When AgCrZrSe4 [Imma] is calculated with r2SCAN, the cell volume per atom is 23.8 A^3/atom.
We ran r2SCAN on UNi [P63/mmc] and found that its cell volume per atom is 17.6 A^3/atom.
We ran r2SCAN on YCo3Cu2 [P6/mmm] and found that its E_f is -0.09 eV per atom.
We ran r2SCAN on the (310) surface of Mn3GaN [Pm-3m] and found that its surface energy σ is 1.34 J/m2.